Calculated properties

When a Hf atom occupying an Al lattice site in alpha-Al<sub>2</sub>O<sub>3</sub> (spin-polarized, total moment 1 μB at charge state 0 and 0 μB at charge state -1) is calculated with hybrid DFT (HSE06), the configuration-coordinate difference ΔQ between the q = 0 and q = -1 equilibrium geometries is 5.15 amu^½ Å and the peak atomic displacement for the 0/-1 charge-state pair is 0.89 Å.

When a substitutional Au impurity in Si-I (spin-polarized, total moment 2 μB at charge state +1 and 1 μB at charge state 0) is calculated with HISS (remark: the spin is unsure), the configuration-coordinate difference ΔQ between the q = +1 and q = 0 equilibrium geometries is 3.90 amu^½ Å and the peak atomic displacement for the +1/0 charge-state pair is 0.25 Å.

We ran hybrid DFT (HSE06) on a pair made of a Si vacancy defect and a P atom occupying a C lattice site in 4H-SiC (hk configuration, Si(h) and C(k) sites, total magnetic moment 1 μ_B for q = 0 and 0 μ_B for q = -1) (remark: the same atoms are lower as another defect; the spin is unsure; it has rearranged away from the named sites; one charge would lose its carrier to a band) and found that its configuration-coordinate difference ΔQ between the q = 0 and q = -1 equilibrium geometries is 6.56 amu^½ Å and its peak atomic displacement for the 0/-1 charge-state pair is 0.92 Å.

When Ta on Hf's site in HfO2 [Pca21] (net spin 1 μB at charge 0 and 2 μB at charge -1) is calculated with DD-r²SCAN, the configuration-coordinate difference ΔQ between the q = 0 and q = -1 equilibrium geometries is 1.48 amu^½ Å and the peak atomic displacement for the 0/-1 charge-state pair is 0.13 Å.